{"compound": "alpha-quartz SiO2", "space_group": "P3221", "system": "C on Si's site next to Ge on Si's site, net spin 0 μB at charge 0 and 1 μB at charge -1", "method": "DD-r2SCAN", "remark": "one charge is never the lowest (negative U); one vibration describes it poorly; such values missed their lab check", "S (q = 0, from the q = -1 geometry)": 98, "accepting-mode phonon energy ħΩ for charge state 0, along the 0/-1 configuration coordinate [meV]": 27, "accepting-mode phonon energy ħΩ for charge state -1, along the 0/-1 configuration coordinate [meV]": 32, "emission linewidth at 0 K for hole capture by the -1 charge state [eV]": 0.72}
{"compound": "m-HfO2", "system": "Ti(Hf)-H(i) pair, spin state with total moment 0 μB for defect charge -1 and 1 μB for defect charge -2, metastable form of the defect at charge -2", "method": "HISS", "remark": "one charge is never the lowest (negative U); the pair isn't bound at some charges; one vibration describes it poorly; such values missed their lab check", "S (q = -1, from the q = -2 geometry)": 34, "accepting-mode phonon energy ħΩ for charge state -1, along the -1/-2 configuration coordinate [meV]": 48, "S (q = -2, from the q = -1 geometry)": 28, "accepting-mode phonon energy ħΩ for charge state -2, along the -1/-2 configuration coordinate [meV]": 46}
{"compound": "α-quartz GeO2", "space_group": "P3121", "system": "vacancy of Ge, net spin 0 μB at charge 0 and 1 μB at charge -1, in a metastable form at charge 0", "method": "hybrid DFT (HSE06)", "remark": "a lower electronic state was found; it has rearranged away from the named sites; one charge is never the lowest (negative U); one vibration describes it poorly; such values missed their lab check", "S (q = 0, from the q = -1 geometry)": 97, "accepting-mode phonon energy ħΩ for charge state 0, along the 0/-1 configuration coordinate [meV]": 38, "accepting-mode phonon energy ħΩ for charge state -1, along the 0/-1 configuration coordinate [meV]": 53}
{"compound": "corundum (Al2O3)", "system": "Zn(Al)-H(i) pair, spin magnetic moments of 2 and 1 μB in charge states +2 and +1, respectively", "method": "HISS", "remark": "it has rearranged away from the named sites; one vibration describes it poorly; from an extrapolated curve; such values missed their lab check", "S (q = +2, from the q = +1 geometry)": 64}